{"compound": "the gas-phase protolysis NbH2Cl3 + H2 → NbH3Cl2 + HCl", "method": "ωB97M-V//ωB97X-D3(BJ)", "Eckart tunnelling factor κ at 100 °C for the highest TS": 1, "Eckart tunnelling factor κ at 200 °C for the highest TS": 1, "Eckart tunnelling factor κ at 300 °C for the highest TS": 1, "Eckart tunnelling factor κ at 400 °C for the highest TS": 1}